Simulation summary

Q: What does derived from a search for surface states (r2SCAN+rVV10) give for Zn3TeS2 in Cc (remark: may differ on a face or cut of like energy)?
A: The surface-to-bulk band gap ratio (semilocal DFT) is 100 %.

Task: estimate the r²SCAN result for Al4MgLa in P6/mmm.
Answer: K0 67 GPa

Task: estimate the DD-RSH-CAM with spin-orbit coupling result for SnBa3O5 in I4/mcm.
Answer: offset of the lowest direct gap above the band gap calculated with DD-RSH-CAM 0.00 eV

Task: estimate the r²SCAN result for a HfIn2S3(10-1) slab in P21/m.
Answer: surface energy σ 0.09 J/m²